Computed values

compound, symmetry, theory, remark, mixing enthalpy with respect to I4/mmm PtB and I4/mmm RhB [meV per atom]
PtRhB2, F222, HSE, doubtful: the cell and its end members may not have kept one structure, 15.79